DFT results

Q: What does DFT-r2SCAN give for aluminum magnesium silicon oxide glass (Mg/(Al+Mg+Si) = 0.36, Si/(Al+Mg+Si) = 0.14) (remark: a learned potential made the glass)?
A: The calculated gap with tail states is 3.98 eV.

Task: estimate the r²SCAN with HSE06's shift result for hafnium titanium scandium oxide glass (Ti/(Hf+Ti+Sc) = 0.15, Sc/(Hf+Ti+Sc) = 0.11) (remark: a learned potential made the glass).
Answer: calculated Tauc gap 4.41 eV and refractive index at 633 nm 2.132

Q: What does DFT-r2SCAN give for SiAlYON glass (31.1 at.% Si, 7.9 at.% Al, 2.5 at.% Y, 20.5 at.% O and 38.1 at.% N) (remark: a learned potential made the glass)?
A: The static dielectric constant is 8.59.

Q: What does DFT-r2SCAN give for amorphous Ti75Te25 oxide (remark: a learned potential made the glass)?
A: The static dielectric constant is 26.5.